crystal  theory  remark  (2+/+) defect level above the top of the valence band [eV]  (2+/+) defect level below the bottom of the conduction band [eV]  Fermi-level position of the +2/+1 charge-state transition, with the vacuum level as zero [eV]
freestanding 1T-SnS2 monolayer with one In adatom  hybrid DFT (HSE06)  the defect holds the carrier little better than the perfect sheet does; such values missed their lab check  -0.36  2.88  -7.80